Computed values

| compound | space group | system | functional | remark | vacuum work function [eV] |
|---|---|---|---|---|---|
| trigonal AuPdSb₂ | P3̄m1, #164 | (101̄0)-oriented surface, 11.1 Å film | HSE06 | - | 4.6 |
| tetragonal NiNbGe | I4/mmm, #139 | (001)-oriented surface, 19.3 Å film | r²SCAN-L | - | 3.3 |
| tetragonal Rh₅Mg₄Ge | P4/mmm, #123 | (110)-oriented surface, 6.5 Å film | PBEsol | - | 4.4 |
| ScAgGa | - | (100) film, about 9 Å thick ({11-20} on the underlying hexagonal axes), with Au for the outermost Ag | BEEF-vdW | - | 4.6 |
| trigonal AuInSb₂ | P3m1, #156 | (112̄0)-oriented surface, 8.6 Å film | r2SCAN | doubtful | 4.5 |
| tetragonal AuTaHf₂ | P4/mmm, #123 | (110)-oriented surface, 9.5 Å film | HSE06 | - | 4.2 |
| FrAgF5 | C2/m | (100) surface, 4.4 Å film | HISS | - | 9.4 |
| tetragonal Ni₂ScB₂C | I4/mmm, #139 | (100)-oriented surface, 5.0 Å film | r2SCAN | - | 4.2 |
| WSTe | - | sulfur-site iodine in a sheet, 1 in 12 | HSE06 | doubtful | 3.9 |
| AgSn2Se3 | Immm | (010) surface, 5.7 Å film | PBEsol | - | 4.7 |
| monoclinic AlGa₃Zr₃ | C2/m, #12 | (100)-oriented surface, 9.7 Å film | HSE06 | - | 3.7 |
| tetragonal Ta₂TiGe₂ | P4/mbm, #127 | (100)-oriented surface, 10.1 Å film | r²SCAN+SOC | - | 4.3 |
| Sr2Ag2Ga | C2/c | (100) surface, 15.0 Å film | HISS | - | 2.4 |
| tetragonal TcCs₂Br₄I₂ | I4/mmm, #139 | (100)-oriented surface, 11.7 Å film | rev-vdW-DF2 | - | 5.5 |
| SrPdAl3 | I4mm | (100) surface, 6.5 Å film | r²SCAN+rVV10 | - | 3.5 |
| orthorhombic PdZr₂Si₂ | Immm, #71 | (100)-oriented surface, 5.7 Å film | r2SCAN | - | 3.9 |
| tetragonal PdPt₄Ru | P4/mmm, #123 | (110)-oriented surface, 7.7 Å film | r²SCAN+D3(BJ) | - | 5.5 |
| Mg6PtGa2 | P-62m | (10-10) surface, 6.7 Å film | BEEF-vdW | - | 4.2 |
| tetragonal AlMoHf₆ | I4/mmm, #139 | (100)-oriented surface, 9.0 Å film | r2SCAN | - | 4.1 |
| MgRuAs | P-62m | (10-10) surface, 11.6 Å film | r2SCAN | - | 4.2 |
| AuCaSb | - | film, in (101̄0) orientation,, about 8 Å thick, with Hg for the outermost Au | HSE06 | doubtful: this k-mesh is coarse for a metal | 4.6 |
| MgYPd2 | P4/mmm | (110) surface, 4.8 Å film | PBEsol | - | 3.5 |
| orthorhombic Ti₃Sc | Pmmn, #59 | (001)-oriented surface, 20.9 Å film | PBEsol | - | 3.5 |
| orthorhombic AlAu₄Pd | Amm2, #38 | (010)-oriented surface, 6.0 Å film | HISS+SOC | doubtful | 4.8 |